First-principles data

formula  space group  system  method  result
V4Ru4Ir5  I4/m  (101) surface, 10.5 Å film  r²SCAN  mean distance to the nearest neighbour 2.493 Å; distance between the film's outermost nuclei 9.731 Å; shortest distance between two atoms 2.225 Å
Ag2HgSiSe3Te  Cm  (010) surface, 16.7 Å film  HSE  mean distance to the nearest neighbour 2.445 Å; distance between the film's outermost nuclei 16.47 Å; shortest distance between two atoms 2.208 Å
Ce1 Ga2  P6/mmm  (11-20) slab, 6.3 Å slab  GGA-PBEsol  mean distance to the nearest neighbour 2.716 Å; distance between the film's outermost nuclei 4.439 Å; shortest distance between two atoms 2.474 Å
In2 O6 Sn1 Sr1  -  (11-20)-cut slab, about 11 Å thick, orientation given in the ordered crystal's axes, with sulfur in place of the outermost oxygen  GGA-PBEsol  mean distance to the nearest neighbour 2.155 Å; height between the outermost atoms 11.66 Å; distance from a replaced site to the nearest atom of the rest of the film 2.392 Å
Al2 Ga3 P2 Sb3  R3m  (11-20) slab, 6.2 Å slab  r²SCAN  mean distance to the nearest neighbour 2.466 Å; distance between the film's outermost nuclei 4.934 Å; shortest distance between two atoms 2.317 Å
Cu7 Ni3  C2/m  (010) slab, 5.3 Å slab  r²SCAN  mean distance to the nearest neighbour 2.460 Å; distance between the film's outermost nuclei 3.582 Å; shortest distance between two atoms 2.435 Å
Ru2Pt2NiAl5  P4/mmm  (110) surface, 4.3 Å film  r²SCAN  mean distance to the nearest neighbour 2.507 Å; distance between the film's outermost nuclei 2.216 Å; shortest distance between two atoms 2.459 Å
S10 Ta2 W3  Cm  atomically thin sheet, 2L  r²SCAN+D3(BJ)  mean distance to the nearest neighbour 2.414 Å; height between the outermost atoms 9.210 Å; mean spacing of the layers 6.081 Å
TaAgS2  P63/mmc  (10-10) surface, 14.2 Å film  r²SCAN  mean distance to the nearest neighbour 2.420 Å; distance between the film's outermost nuclei 12.75 Å; shortest distance between two atoms 2.388 Å
Br2 Cl1 Tl3  Immm  (010) slab, 13.0 Å slab  HSE  mean distance to the nearest neighbour 3.107 Å; distance between the film's outermost nuclei 10.11 Å; shortest distance between two atoms 2.993 Å
Hf5 Ni1 Ru4  P4/mmm  (101) slab, 12.5 Å slab  r²SCAN  mean distance to the nearest neighbour 2.648 Å; distance between the film's outermost nuclei 11.66 Å; shortest distance between two atoms 2.483 Å
Co1 V7  I4/mmm  (100) slab, 10.3 Å slab  r²SCAN  mean distance to the nearest neighbour 2.463 Å; distance between the film's outermost nuclei 8.308 Å; shortest distance between two atoms 2.350 Å